First-principles data

Within AM05, a Ca₂Au₂Cu(1 0 0) slab in #71 (6.3 Å film) (remark: doubtful) is found to have a density of states within about 0.2 eV of the Fermi energy of 0.547 states/eV per atom. a WAu(1 1 0) slab in #221 (4.5 Å film) was studied in optB88-vdW, where its density of states within about 0.2 eV of the Fermi energy equals 1.601 states/eV per atom. a SrAu₂Zn₂(1 0 0) slab in #139 (4.2 Å film) was studied in r2SCAN+D3(BJ), where its density of states within about 0.2 eV of the Fermi energy equals 0.394 states/eV per atom. a CaMg₆Zn₆(101̄1) slab in #191 (4.2 Å film) was studied in GAM, where its density of states within about 0.2 eV of the Fermi energy equals 0.524 states/eV per atom. a Zr₂TiGa₂(1 0 0) slab in #127 (3.5 Å film) was studied in DFT-PBEsol, where its density of states within about 0.2 eV of the Fermi energy equals 1.569 states/eV per atom, its DOS spin polarization near E_F equals 6.68 % and its largest atomic spin magnetic moment equals 0.628 μ_B. Within DFT-PBEsol, a CoPt₅Cu₄(1 0 1) slab in #123 (10.8 Å film) (remark: doubtful: the cells may differ in a second way, such as a distortion that only some of them made, so their differences needn't come from the stated change) is found to have a density of states within about 0.2 eV of the Fermi energy of 0.965 states/eV per atom, a DOS spin polarization near E_F of -20.44 % and a largest atomic spin magnetic moment of 2.034 μ_B. A thin film exposing the (101̄0) face of Y₃PdAl₃Si₂ (about 12 Å thick (on the ordered crystal's own axes)) was studied in vdW-DF3-opt2, where its density of states within about 0.2 eV of the Fermi energy equals 0.316 states/eV per atom. a Sc₂Ge(0 0 1) slab in #129 (7.4 Å film) was studied in vdW-DF3-opt2, where its density of states within about 0.2 eV of the Fermi energy equals 0.487 states/eV per atom. a Sc₄InSnC₂(112̄0) slab in #187 (8.3 Å film) was studied in DFT-HSE06, where its density of states within about 0.2 eV of the Fermi energy equals 0.282 states/eV per atom. Pd₈Au in #139 was studied in DFT-r2SCAN, where its density of states within about 0.2 eV of the Fermi energy equals 1.872 states/eV per atom. Within DFT-PBEsol, a Co₃PdNi₃(1 0 0) slab in #107 (5.0 Å film) is found to have a density of states within about 0.2 eV of the Fermi energy of 1.342 states/eV per atom, a DOS spin polarization near E_F of -76.19 % and a largest atomic spin magnetic moment of 1.944 μ_B. MgEr₂ in #139 was studied in DFT-HSE06, where its density of states within about 0.2 eV of the Fermi energy equals 0.833 states/eV per atom, its DOS spin polarization near E_F equals -20.11 % and its largest atomic spin magnetic moment equals 2.803 μ_B.